amorphous InGaZnO$_4$ quenched at 3 K/ps, Ga atom (bonded to 5 O; 3.94 Å from the defect) at an O vacancy (charge 0; the missing O was bonded to 1 In, 1 Ga and 2 Zn; nearest metals Ga at 1.6 Å, Zn at 1.9 Å, Zn at 2.5 Å, In at 2.5 Å and Ga at 3.5 Å) / HSE06 on r²SCAN geometries (remark: such values missed their lab check; a learned potential made the glass) / nuclear quadrupole coupling constant C_Q of ⁷¹Ga: 19.3 MHz